Computed values

PBEsol ΔSCF on r2SCAN+rVV10 geometries predicts that a surface Hf atom (bonded to 4 F and 4 O; 2.2 Å below the adsorbate-free surface's top heavy atom) beside intact adsorbed trisilylamine on F-terminated m-HfO2(-111) (18.3 F nm⁻²) (coverage 0.76 per nm²) (remark: its lab check passed, but had no case like this; the surface is metastable, as it has a lower form; a bond of the surface opens; less sure for a transition metal in a compound) has a core-level Hf 4f7/2 binding-energy shift (relative to the substrate's own line) of 0.93 eV.